First-principles data

| Formula | Theory | Remark | Maximum possible log10 k∞ at 200 °C, k∞ in s⁻¹ | Maximum possible log10 k∞ at 300 °C, k∞ in s⁻¹ | Maximum possible log10 k∞ at 400 °C, k∞ in s⁻¹ |
|---|---|---|---|---|---|
| gas-phase reaction MgI2 → MgI + I | a collision-limit estimate on ωB97M(2)//PBE0-D3(BJ) | not checked against measurements | -18.7 | -12.5 | -8.2 |
| gas-phase reaction SiMe3(OSiH3) → SiMe3 + OSiH3 | a collision-limit estimate on r²SCAN-D4//PBE0-D3(BJ) | not checked against measurements | -40.7 | -30.3 | -23.0 |